Computed values

| compound | system | theory | a_iso(¹¹B) [MHz] | axial part b of the boron-11 hyperfine tensor (where A∥ = a + 2b) [MHz] | boron-11 quadrupole coupling constant (QCC) [MHz] | ∫(ρ↑ − ρ↓) dV over the atom's Voronoi cell [electrons] |
|---|---|---|---|---|---|---|
| h-BN | (N_B + Mg_B) complex, at the measured lattice, charge +2, spin 1/2, about C1 symmetry, nucleus: B with 3 N at 1.43 to 1.46 Å, 1.43 Å from the atom with the most spin | PBEsol on HSE06 geometries | -8.73 | 4.32 | 3.39 | 0.011 |